Calculated properties

Within r²SCAN+rVV10, C₆H₁₃Cl₂NO in P1̄, No. 2 is found to have a shear modulus of 6.2 GPa, a Young's modulus of 16.0 GPa, a Poisson ratio of 0.30, a density of 1.47 g/cm³, a hydrostatic bulk modulus of 12.8 GPa and a universal anisotropy index of 1.3.
Cs₂Li₂TiSe₄ in C222, No. 21 was studied in r²SCAN+rVV10, where its shear modulus equals 13.0 GPa, its Young's modulus equals 32.1 GPa, its Poisson ratio equals 0.23, its density equals 3.99 g/cm³, its hydrostatic bulk modulus equals 20.0 GPa and its universal anisotropy index equals 0.19.
Ti4Rh7Si6 in Im-3m was studied in r2SCAN meta-GGA, where its shear modulus equals 99.1 GPa, its Young's modulus equals 256 GPa, its Poisson ratio equals 0.29, its density equals 7.46 g/cm³, its hydrostatic bulk modulus equals 208 GPa and its universal anisotropy index equals 0.01.
Within r2SCAN meta-GGA, Mn₆FePt in P4/mmm, No. 123 is found to have a shear modulus of 66.7 GPa, a Young's modulus of 166 GPa, a Poisson ratio of 0.25, a density of 8.59 g/cm³, a hydrostatic bulk modulus of 110 GPa and a universal anisotropy index of 2.2.
Within r2SCAN meta-GGA, Cu₄ZnIn in F4̄3m, No. 216 is found to have a shear modulus of 31.6 GPa, a Young's modulus of 87.6 GPa, a Poisson ratio of 0.38, a density of 8.80 g/cm³, a hydrostatic bulk modulus of 126 GPa and a universal anisotropy index of 0.20.
C₃₄H₂₂N₆O₁₄Zn₄ in P1̄, No. 2 was studied in r²SCAN+rVV10, where its shear modulus equals 12.9 GPa, its Young's modulus equals 34.8 GPa, its Poisson ratio equals 0.35, its density equals 2.13 g/cm³, its hydrostatic bulk modulus equals 28.2 GPa and its universal anisotropy index equals 7.2.
Within r²SCAN+rVV10, ZnMnTeSe in R3m, No. 160 is found to have a shear modulus of 19.3 GPa, a Young's modulus of 51.6 GPa, a Poisson ratio of 0.34, a density of 5.13 g/cm³, a hydrostatic bulk modulus of 52.8 GPa and a universal anisotropy index of 0.81.
YCuOSe in P4/nmm, No. 129 was studied in r2SCAN meta-GGA, where its shear modulus equals 39.3 GPa, its Young's modulus equals 103 GPa, its Poisson ratio equals 0.31, its density equals 6.27 g/cm³, its hydrostatic bulk modulus equals 88.8 GPa and its universal anisotropy index equals 0.83.
Sc₅CS₅ in C2/m, No. 12 was studied in r2SCAN meta-GGA, where its shear modulus equals 69.2 GPa, its Young's modulus equals 168 GPa, its Poisson ratio equals 0.21, its density equals 3.31 g/cm³, its hydrostatic bulk modulus equals 97.6 GPa and its universal anisotropy index equals 0.23.
Within r2SCAN meta-GGA, V₂Rh₃Pt₃ in P6̄m2, No. 187 is found to have a shear modulus of 107 GPa, a Young's modulus of 282 GPa, a Poisson ratio of 0.32, a density of 14.7 g/cm³, a hydrostatic bulk modulus of 264 GPa and a universal anisotropy index of 0.10.
Within r2SCAN meta-GGA, AlRuO4 in P21/c is found to have a shear modulus of 116 GPa, a Young's modulus of 299 GPa, a Poisson ratio of 0.29, a density of 5.43 g/cm³, a hydrostatic bulk modulus of 232 GPa and a universal anisotropy index of 2.1.
Within r2SCAN meta-GGA, Zr₆NiSn₂H₁₀ in P6̄2c, No. 190 is found to have a shear modulus of 56.1 GPa, a Young's modulus of 147 GPa, a Poisson ratio of 0.31, a density of 6.75 g/cm³, a hydrostatic bulk modulus of 128 GPa and a universal anisotropy index of 0.02.
Within r2SCAN meta-GGA, Ni₈Ru in I4/mmm, No. 139 is found to have a shear modulus of 107 GPa, a Young's modulus of 276 GPa, a Poisson ratio of 0.29, a density of 9.58 g/cm³, a hydrostatic bulk modulus of 221 GPa and a universal anisotropy index of 0.84.
Within r2SCAN meta-GGA, BaCu₂(AsO₄)₂ in P1̄, No. 2 is found to have a shear modulus of 27.3 GPa, a Young's modulus of 69.7 GPa, a Poisson ratio of 0.28, a density of 4.68 g/cm³, a hydrostatic bulk modulus of 45.8 GPa and a universal anisotropy index of 2.9.
Within r2SCAN meta-GGA, Na6VH8 in Fm-3m is found to have a shear modulus of 20.1 GPa, a Young's modulus of 48.4 GPa, a Poisson ratio of 0.20, a density of 1.62 g/cm³, a hydrostatic bulk modulus of 27.2 GPa and a universal anisotropy index of 0.04.
Within r2SCAN meta-GGA, MgPd₂Al₃ in P6/mmm, No. 191 is found to have a shear modulus of 58.9 GPa, a Young's modulus of 151 GPa, a Poisson ratio of 0.28, a density of 5.24 g/cm³, a hydrostatic bulk modulus of 115 GPa and a universal anisotropy index of 0.09.